According to DFT (PBE), YCoC$_2$ (0 1 0) (Amm2, #38) (6.8 Å film) (remark: doubtful) has a DOS near E$_F$ (about ±0.2 eV) of 0.425 states/eV per atom.